DFT results

- NaFeGaH6 (space group P312): r²SCAN E_above_hull 49 meV/atom, cohesive energy 2.58 eV per atom, crystal density 3.17 g/cc
- ScCoSn4 (space group I4/mcm): r²SCAN ħω_p 2.71 eV, RMS Fermi velocity 3.90 ×10⁵ m/s, figure of merit ρ0λ 28.4 ×10⁻¹⁶ Ω m², smallest intraband plasma frequency 2.69 eV, maximum plasma frequency 2.76 eV, resistivity scaling figure of merit ρλ for the best axis 27.0 ×10⁻¹⁶ Ω m²
- K2Mo3As4O20 (space group C2/c): r²SCAN electron density-of-states effective mass 5.9 m_0, conduction band effective density of states Nc at 300 K 3.6e+20 cm^-3, energy separation to the next conduction band 0.00 eV, hole effective mass mp* 26 m_0, valence band DOS mass 12 m_0, NV (300 K) 1.1e+21 cm^-3
- Ca3Ru2Ge7 (space group Cmmm): r²SCAN ⟨q_Bader⟩(Ca) 1.38 e, ⟨q_Bader⟩(Ru) -0.83 e, ⟨q_Bader⟩(Ge) -0.36 e
- BaGa(BO3)F2 (space group P63/m): r²SCAN average electron effective mass 0.51 m_0
- K2MnSe2 (space group Ibam): r2SCAN+rVV10 rigidity modulus 10.6 GPa, Young's modulus (Y) 28.0 GPa, transverse contraction ratio 0.32, crystal density 3.29 g/cc, inverse volume compressibility 26.1 GPa, universal elastic anisotropy (AU) 0.98
- YPd6As4 (space group P-6m2): r²SCAN Re εr at 633 nm wavelength -2.3, imaginary relative permittivity (2nk) at 633 nm 13
- La6NiRhIn2 (space group P-1): r²SCAN 5d-projected local density of states at the Fermi level per eV per lanthanum atom 0.80, 4f-projected local density of states at the Fermi level per eV per lanthanum atom 0.10, 3d-projected local density of states at the Fermi level per eV per nickel atom 0.12, 4d-projected local density of states at the Fermi level per eV per rhodium atom 0.15, 5s-projected local density of states at the Fermi level per eV per indium atom 0.012, 5p-projected local density of states at the Fermi level per eV per indium atom 0.59
- HfCoGa5 (space group P4/mmm): r²SCAN electron occupation of the 5d subshell per hafnium atom 3.3, hafnium 5d band centre (filled states only, Fermi level at zero) -3.33 eV, electron occupation of the 3d subshell per cobalt atom 8.0, cobalt 3d band centre (filled states only, Fermi level at zero) -2.06 eV, electron occupation of the 4s subshell per gallium atom 1.0, gallium 4s band centre (filled states only, Fermi level at zero) -7.24 eV
- Ca2ZnWN4 (space group Pmn21): r²SCAN magnitude of CQ(Zn) 5.68 MHz, highest Zn NQR frequency 1.61 MHz, EFG Vzz (W) 18.3 ×10²¹ V/m², asymmetry parameter of the electric field gradient at W 0.61
- NiPd2Au (space group P4/mmm): r²SCAN net spin moment 0.00 μB per atom
- K2Sb2(SO4)F6 (space group P21/c): r²SCAN ⟨q_Bader⟩(K) 0.92 e, ⟨q_Bader⟩(Sb) 2.19 e, ⟨q_Bader⟩(S) 4.05 e, ⟨q_Bader⟩(O) -1.42 e, ⟨q_Bader⟩(F) -0.76 e